Computed values

With HSE06@PBE, we obtain for the CsCl-type cesium auride (110) surface (thickness t = 15.5 Å) a computed bandgap of 1.54 eV. Measurements on bulk CsAu (CsCl type, Pm-3m) find an optical gap of 2.6 eV (298 K).